Calculations on a F antisite on the N site in Sr2NF (#227) with r²SCAN with HSE06 band edges (remark: further charges may be stable) yield an E(0/2+) - E_VBM of 1.85 eV and an E_CBM - E(0/2+) of 0.60 eV.

Calculations on a N-for-O substitution adjacent to a F-for-O substitution in rhombohedral AlLaO3 with PBE0 (remark: the host may rearrange around F_O–N_O(+3)) yield an E(3+/4+) - E_VBM of 1.49 eV.

With r²SCAN with HSE06 band edges, we obtain for a vacant Cd site in Rb2CdSe2O6 (#166) (remark: further charges may be stable) an E(2+/3+) - E_VBM of 0.10 eV.

Calculations on a N-for-S substitution in AlGaSrS4 (#125) with r²SCAN with HSE06 band edges yield an E(-/0) - E_VBM of 1.42 eV and an E_CBM - E(-/0) of 2.32 eV.

With DFT-HSE06, we obtain for Tb on Cu's site in Cu2SiTe3 (Cc) (site 4a at 0 0.09 0) (remark: further charges may be stable; 4f levels left out) an E(0/2+) - E_VBM of 0.15 eV and an E_CBM - E(0/2+) of 0.72 eV.

With DFT-HSE06, we obtain for Pb on Se's site in rock-salt PbSe (Fm-3m) (remark: further charges may be stable) an E(0/4+) - E_VBM of 0.36 eV, an E_CBM - E(0/4+) of 0.36 eV, an E(2-/0) - E_VBM of 0.43 eV and an E_CBM - E(2-/0) of 0.29 eV.

With DFT-HSE06, we obtain for a Sc antisite on the Ag site in ScAgSe2 (#164) (remark: further charges may be stable) an E(+/2+) - E_VBM of 1.16 eV and an E_CBM - E(+/2+) of 0.36 eV.

Calculations on F on S's site in Cu2CdGeSe2S2 (Fmm2) with DD-RSH-CAM yield an E(-/+) - E_VBM of 1.36 eV and an E_CBM - E(-/+) of 0.23 eV.

With DFT-HSE06, we obtain for Te vacancy in hexagonal GeSb2Te4 (R-3m) (site 6c at 0 0 0.13) (remark: further charges may be stable) an E(0/2+) - E_VBM of 0.26 eV and an E_CBM - E(0/2+) of 0.33 eV.

With DD-RSH-CAM, we obtain for Mg on Al's site in Al2CS (P-4m2) an E(0/+) - E_VBM of 0.54 eV and an E_CBM - E(0/+) of 0.99 eV.

With DD-RSH-CAM, we obtain for N on S's site in TbSF (P4/nmm) (remark: 4f levels left out) an E(+/2+) - E_VBM of 0.98 eV, an E_CBM - E(+/2+) of 1.66 eV, an E(-/+) - E_VBM of 1.23 eV and an E_CBM - E(-/+) of 1.41 eV.

With DD-RSH-CAM, we obtain for a vacant Te site in Ga2Cu2Te3S (#5) (on the 2a site, fractional coordinates 0, 0.73, 0) (remark: further charges may be stable) an E(0/2+) - E_VBM of 0.18 eV, an E_CBM - E(0/2+) of 1.62 eV, an E(-/0) - E_VBM of 1.28 eV and an E_CBM - E(-/0) of 0.52 eV.

With r²SCAN+rVV10 with HSE06 band edges, we obtain for a Cr-for-Ti substitution in Ti3Pb2O8 (#12) (Wyckoff site 4h, x = 0, y = 0.26, z = 0.5) an E(+/2+) - E_VBM of 0.12 eV.

Calculations on an O-for-As substitution in PtSi3As2 (#1) (on the 1a site, fractional coordinates 0.94, 0.56, 0.59) with DFT-HSE06 yield an E(0/+) - E_VBM of 0.29 eV, an E_CBM - E(0/+) of 0.47 eV, an E(-/0) - E_VBM of 0.69 eV and an E_CBM - E(-/0) of 0.07 eV.

Calculations on Sn on Bi's site in TlBiS2 (R-3m) with DFT-HSE06 yield an E(-/+) - E_VBM of 0.57 eV and an E_CBM - E(-/+) of 0.26 eV.

With DFT-HSE06, we obtain for a Te antisite on the Sb site in Sb2Te2S (#166) (remark: further charges may be stable) an E(-/+) - E_VBM of 0.34 eV and an E_CBM - E(-/+) of 0.11 eV.